First-principles data

aqueous cleavage of the Ti-N bond of Ti(OOH)(OH)2-NHTi(OH)3 (a cluster model of titanium nitride in peroxide) by OH⁻, hydrolysis in 1 M etchant with 3 extra explicit solvent waters; LC-ωPBE-D3(BJ)/SMD//B3LYP-D4 (remark: this method missed its lab check; includes the metal's uptake of water; the metal may hold too few waters; forms with a further bridge, which can be much lower, were left out); Gibbs energy of the reactant complex relative to the separated reactants (25 °C) -32.4 kJ/mol; Gibbs energy of the transition state relative to the separated reactants (Ti-N breaks, 25 °C) -17.6 kJ/mol; Gibbs energy of the product complex relative to the separated reactants (25 °C) -122.5 kJ/mol
aqueous cleavage of the Si-H bond of Si-H on the dimer of a nine-atom cage cut from Si(100) and capped with H (a cluster model of silicon) by HF, 1 M etchant, +3 explicit H2O, direct reaction, no adduct formed; LC-ωPBE-D3(BJ)/SMD//B3LYP-D4 (remark: this method missed its lab check); Gibbs energy of the reactant complex relative to the separated reactants (25 °C) 26.3 kJ/mol; Gibbs energy of the transition state relative to the separated reactants (Si-F forms, Si-H breaks and 3 H transfers, 25 °C) 129.2 kJ/mol; Gibbs energy of the product complex relative to the separated reactants (25 °C) -16.7 kJ/mol
aqueous cleavage of the Al-O bond of Al(OH)2(H2O)-OSi(OH)3 (a cluster model of a silicate of Al) by water, 3 extra explicit H2O, pure water, hydrolysis reaction; ωB97M-V/C-PCM//B3LYP-D4 (remark: this method missed its lab check; includes the metal's uptake of water; the metal may hold too few waters; forms with a further bridge, which can be much lower, were left out); Gibbs energy of the reactant complex relative to the separated reactants (25 °C) -16.8 kJ/mol; Gibbs energy of the transition state relative to the separated reactants (Al-O breaks, 25 °C) 24.0 kJ/mol; Gibbs energy of the product complex relative to the separated reactants (25 °C) 9.8 kJ/mol
splitting of Si(OH)F2-OSi(OH)3 (model cluster for SiO2) at its Si–O bond by the HF2⁻ anion together with the NH4⁺ cation in aqueous medium, with 3 extra water molecules treated explicitly, 1 mol L⁻¹ preassembled etchant, via an associative pathway; PBE0-D3(BJ)/SMD//B3LYP-D4 (remark: this method missed its lab check); Gibbs energy of the reactant complex relative to the separated reactants (25 °C) -4.7 kJ/mol; Gibbs energy of the first transition state relative to the separated reactants (Si-F forms, 25 °C) 18.4 kJ/mol; Gibbs energy of the first intermediate relative to the separated reactants (adduct, 25 °C) -5.6 kJ/mol; Gibbs energy of the second transition state relative to the separated reactants (Si-F forms and H transfer, 25 °C) 35.0 kJ/mol; Gibbs energy of the second intermediate relative to the separated reactants (adduct, 25 °C) 19.2 kJ/mol; Gibbs energy of the third intermediate relative to the separated reactants (adduct, 25 °C) 7.4 kJ/mol
splitting of the silicon model compound Si(OH)2F-SiH3 at the Si-Si bond by the HF2⁻ anion in water, associative attack at 1 molar etchant, with 3 more water molecules included explicitly; ωB97M-V/C-PCM//B3LYP-D4 (remark: this method missed its lab check); Gibbs energy of the reactant complex relative to the separated reactants (25 °C) 8.7 kJ/mol; Gibbs energy of the first transition state relative to the separated reactants (Si-F forms, 25 °C) 26.4 kJ/mol; Gibbs energy of the first intermediate relative to the separated reactants (adduct, 25 °C) 6.4 kJ/mol; Gibbs energy of the second transition state relative to the separated reactants (Si-Si breaks, 25 °C) 59.4 kJ/mol; Gibbs energy of the second intermediate relative to the separated reactants (with the bond broken and a new group on the center, 25 °C) 35.5 kJ/mol; Gibbs energy of the product complex relative to the separated reactants (25 °C) -127.5 kJ/mol
aqueous cleavage of the Si-B bond of SiH2(OH)-BH3⁻ (a cluster model of boron-doped silicon) by HF, 1 M etchant, +3 explicit H2O, direct reaction, no adduct formed; LC-ωPBE-D3(BJ)/SMD//B3LYP-D4 (remark: this method missed its lab check); Gibbs energy of the reactant complex relative to the separated reactants (25 °C) 20.1 kJ/mol; Gibbs energy of the first transition state relative to the separated reactants (H transfer, 25 °C) 75.5 kJ/mol; Gibbs energy of the intermediate relative to the separated reactants (with the bond whole, 25 °C) 21.8 kJ/mol; Gibbs energy of the product complex relative to the separated reactants (25 °C) -77.5 kJ/mol
the aqueous cleavage of the Si-O bond of Si(OH)3-OSi(OH)3 (a cluster model of SiO2) by HF2⁻, 4 further explicit waters, etchant at 1 mol/L, associative path; ωB97M-V/C-PCM//B3LYP-D4 (remark: this method missed its lab check); Gibbs energy of the reactant complex relative to the separated reactants (25 °C) -12.2 kJ/mol; Gibbs energy of the first transition state relative to the separated reactants (Si-F forms, 25 °C) 31.6 kJ/mol; Gibbs energy of the intermediate relative to the separated reactants (adduct, 25 °C) 9.7 kJ/mol; Gibbs energy of the second transition state relative to the separated reactants (Si-O breaks and H transfer, 25 °C) 24.8 kJ/mol; Gibbs energy of the product complex relative to the separated reactants (25 °C) -10.4 kJ/mol
Si nitride Si-N bond cleavage by H2F3⁻ (Si(NH2)3-N(SiH3)2 cluster, aqueous phase), associative attack at 1 molar etchant, with 3 more water molecules included explicitly; ωB97M-V/SMD//B3LYP-D4 (remark: this method missed its lab check); Gibbs energy of the reactant complex relative to the separated reactants (25 °C) -4.5 kJ/mol; Gibbs energy of the first transition state relative to the separated reactants (Si-F forms, 25 °C) 19.2 kJ/mol; Gibbs energy of the first intermediate relative to the separated reactants (adduct, 25 °C) -32.6 kJ/mol; Gibbs energy of the second intermediate relative to the separated reactants (adduct, 25 °C) 6.4 kJ/mol; Gibbs energy of the third transition state relative to the separated reactants (Si-N breaks, 25 °C) 9.0 kJ/mol; Gibbs energy of the product complex relative to the separated reactants (25 °C) -82.0 kJ/mol